Computed values

r2SCAN gives rhombohedral Al1 Bi2 O6 Sc1 (R3) a ΔEf of -2.23 eV atom⁻¹.
AM05 gives trigonal Li2 O4 Rh1 Sc1 (P3̄m1) a ΔEf of -1.98 eV atom⁻¹.
SevenNet-0 (machine-learned potential) predicts that TiWCr2C2 (P4mm) has a ΔEf of -0.40 eV atom⁻¹.
r²SCAN+rVV10 predicts that monoclinic B4 Co1 Fe3 (Pm) (remark: doubtful: it includes the strain energy of another functional's geometry) has a ΔEf of -0.24 eV atom⁻¹.
r2SCAN gives orthorhombic Ag2 Ba1 Te4 Zr1 (Cmm2) a ΔEf of -0.88 eV atom⁻¹.
PBE+U predicts that monoclinic F5 Fe1 Mn1 (C2/c) has a ΔEf of -2.79 eV atom⁻¹.
r2SCAN gives rhombohedral BFO (R3c) (remark: not the ground state; doubtful: it includes the strain energy of another functional's geometry) a ΔEf of -1.40 eV atom⁻¹.
PET-OMat-S (machine-learned potential) predicts that Cd3SeTe2 (Imm2) has a ΔEf of -0.51 eV atom⁻¹.
PBE predicts that tetragonal B4 Mn4 Rh11 Y5 (P4/mmm) has a ΔEf of -0.52 eV atom⁻¹.
LAK predicts that rhombohedral Al3 As1 B2 P4 (R3m) (remark: doubtful: it includes the strain energy of another functional's geometry) has a ΔEf of -0.28 eV atom⁻¹.
PBEsol predicts that orthorhombic Al1 In1 N1 Sb1 (Pmm2) has a ΔEf of -0.17 eV atom⁻¹.
LDA predicts that trigonal S1 Se1 Sn1 (P3m1) has a ΔEf of -0.43 eV atom⁻¹.
PBEsol predicts that rhombohedral ordered HgSe₀.₂₅Te₀.₇₅ (R3̄m) has a ΔEf of -0.17 eV atom⁻¹.
PBE gives hexagonal Ge3 Hf1 Sr1 Zn6 (P6̄) (remark: doubtful: it includes the strain energy of another functional's geometry) a ΔEf of -0.23 eV atom⁻¹.
SevenNet-l3i5 (machine-learned potential) predicts that CuAu-ordered Ga₀.₅Al₀.₅As has a ΔEf of -0.43 eV atom⁻¹.
rSCAN gives orthorhombic ordered Sn₀.₅Si₀.₅O₂ (C222₁) (remark: doubtful: it includes the strain energy of another functional's geometry) a ΔEf of -2.25 eV atom⁻¹.
PBE predicts that rhombohedral Cs6 I4 O1 (R3̄c) has a ΔEf of -1.50 eV atom⁻¹.
LDA predicts that monoclinic B2 N1 P1 (C2/m) has a ΔEf of -0.38 eV atom⁻¹.
PBEsol predicts that trigonal As1 Ga1 P2 Sb2 (P3m1) has a ΔEf of 0.14 eV atom⁻¹.
MACE-MPA-0 (machine-learned potential) gives cubic Nb1 O6 Sn1 Sr1 Ti1 (F4̄3m) a ΔEf of -2.63 eV atom⁻¹.
MACE-MPA-0 (machine-learned potential) gives SiGeO4 (Cmmm) a ΔEf of -2.27 eV atom⁻¹.
PET-OMAD-S (machine-learned potential) predicts that orthorhombic Au1 Cd1 Ge8 (Cmmm) has a ΔEf of 0.15 eV atom⁻¹.
r2SCAN predicts that rhombohedral ordered AlP₀.₅Sb₀.₅ (R3m) has a ΔEf of -0.42 eV atom⁻¹.
PBEsol gives monoclinic Ca1 Cd1 Mg2 Te4 (Cm) a ΔEf of -0.82 eV atom⁻¹.